When trigonal In2N (P3m1, no. 156) is calculated with r2SCAN, the volume is 19.3 Å³/atom.

When Sr2Mg3O5 (Pmmn) is calculated with r2SCAN, the calculated band gap is 4.15 eV.